DFT results

DFT (PBE) gives ordered Al0.5Ga0.5As (P4/mmm, tetragonal) (remark: doubtful: it includes the strain energy of another functional's geometry) an AlAs–GaAs mixing energy (Fm-3m endmembers as reference) of 5.073 meV atom⁻¹.